* molybdenum cobalt nickel silicide MoCoNi2Si5 (I-4m2), (100) face, slab thickness = 5.6 Å: HSE06 workfunction 4.69 eV
* IrPd5 (P-6m2), (11-20) surface, 6.8 Å film: vdW-DF3-opt2 workfunction 5.13 eV
* ordered ScSe0.5S0.5 (R3m), (11-20) face, slab thickness = 9.1 Å: WC workfunction 3.30 eV
* Ti-Co-Ga compound Ti2CoGa3 (P63/mmc), (10-10) face, slab thickness = 4.3 Å: HISS (remark: doubtful) workfunction 4.02 eV
* nickel telluride NiTe (R3m), sheet, thickness 1 layer: r2SCAN+rVV10+SOC (remark: doubtful) workfunction 4.77 eV
* C49 ZrSi2, (100) face, slab thickness = 9.2 Å: SCAN+rVV10 workfunction 4.54 eV; vs lab value: ZrSi2 (Cmcm): work function = 3.95 eV
* Sc-Ru-Co compound Sc2RuCo (P4/mmm), (110) face, slab thickness = 6.6 Å: HSE06 workfunction 4.12 eV
* BaSr4Zn (P4/mmm), (110) surface, 8.5 Å film: r2SCAN+SOC workfunction 2.55 eV
* palladium selenide Pd2Se3 (R-3c), (0001) face, slab thickness = 10.9 Å: HSE06 workfunction 5.28 eV
* vanadium niobium tantalum oxide VNb2TaO8 (Imm2), (010) face, slab thickness = 10.2 Å: HSE06 (remark: not the ground state) workfunction 4.12 eV
* yttrium gold silicide Y2AuSi2, (100) film, roughly 10 angstroms thick, using the ordered phase's crystallographic axes: BLYP workfunction 2.43 eV
* rock-salt YSb (Fm-3m), (001) surface, 9.2 Å film: HSE06 workfunction 3.89 eV
* L12 Au3Cu, (311) face, slab thickness = 4.8 Å: r²SCAN workfunction 5.06 eV
* SrNiO3 (Pnma), (001) surface, 8.0 Å film: HISS (remark: doubtful: this k-mesh is coarse for a metal) workfunction 5.81 eV
* Au-Pb compound AuPb3 (I-42m), (110) face, slab thickness = 8.5 Å: LDA workfunction 4.03 eV
* iridium aluminum germanide Ir2Al8Ge (C2/m), (010) face, slab thickness = 14.2 Å: HSE06 workfunction 4.35 eV
* Cr-Pt compound CrPt5 (P4/mmm), (110) face, slab thickness = 7.7 Å: MGGAC workfunction 5.19 eV
* Mg-Rh-Al compound MgRh2Al (P4/mmm), (110) face, slab thickness = 4.2 Å: r²SCAN workfunction 4.38 eV
* In3GaAs2Sb2 (C2/m), (100) surface, 6.7 Å film: r²SCAN (remark: doubtful) workfunction 4.26 eV
* Mn-Pt compound MnPt3 (P63/mmc), (0001) face, slab thickness = 9.0 Å: HSEsol (remark: doubtful) workfunction 5.23 eV
* zirconium rhodium copper silicide ZrRhCuSi2 (I-4m2), (100) face, slab thickness = 5.6 Å: r²SCAN workfunction 4.46 eV
* plattnerite (PbO2), (110) face, slab thickness = 3.5 Å: r²SCAN (remark: doubtful) workfunction 6.52 eV
* Mg-Pt-Ag-Ga compound MgPtAgGa (F-43m), (110) face, slab thickness = 4.5 Å: PBEsol workfunction 3.87 eV
* Ti-Cr-Ir compound Ti2CrIr (Fm-3m), (110) face, slab thickness = 6.4 Å: r²SCAN workfunction 4.50 eV